Within LAK, Sn2HfGeN4 (space group Cm) (+2.25% uniaxial strain along [100]) is found to have a hole mass (harmonic mean over directions) of 0.594 m_e.